wurtzite AlN [P63mc] by LDA -> calculated E_g (direct) 4.205 eV [measured: band gap = 6.2 eV (wurtzite, 300 K, direct)]
(100)-oriented SnTiSr₂O₆ surface [I4/m, No. 87], slab thickness = 5.6 Å by PBEsol -> mean nearest-neighbour distance 2.006 Å, film thickness t from the outermost nuclear positions 4.776 Å, separation of the closest pair of atoms 1.753 Å
ZnCdSSe [P3m1, No. 156], I_S defect, 1 out of 9 by r2SCAN -> energy of substitution 1.48 eV
TaTiO₄ [Cmmm, No. 65], Bi_Ta defect, -1% biaxial strain in the (100) plane ({110} in the parent tetragonal cell), 1/4 doping by PBEsol (remark: doubtful) -> density of states N(E) averaged over approximately E_F ± 0.4 eV 0.319 states/eV per atom, spin polarization ratio near the Fermi energy 10.02 %, total magnetic moment per cell 0.440 μB
Nb₄Li₃NaN₈ [R-3m, No. 166] by HSE06@PBE -> calculated E_gap 2.02 eV
(11-20)-oriented NiAs-type CrTe surface, slab thickness = 6.1 Å by HSE06 (remark: doubtful: this k-mesh is coarse for a metal) -> electron work function 4.46 eV
Pt, (111) thin film, approximately 12 Å thick, with Al on the outermost Pt sites by PBE -> electron work function 4.62 eV
theta-Al2Cu [I4/mcm], (101) surface, 9.5 Å film by LDA -> density of states N(E) averaged over approximately E_F ± 0.2 eV 0.403 states/eV per atom
W₂S₃Te [Pmn2₁, No. 31], 2D form, thickness of 2 layers by r²SCAN+rVV10 (remark: doubtful) -> electron affinity 3.33 eV
Ge₃Si₃N₈ [P31c, No. 159], neutral Geᵢ defect, pure-element reservoirs, 28-atom supercell by PET-OMat-S (machine-learned potential) -> E_form 4.41 eV
pilsenite (Bi₄Te₃) [R-3m, No. 166], (11-20) facet, slab thickness = 8.9 Å by MACE-MPA-0 (machine-learned potential) -> surface energy σ 0.31 J/m2
FeAs2 [Pnnm], (010) surface, 18.0 Å film by PET-OMat-S (machine-learned potential) -> surface energy σ 1.13 J/m2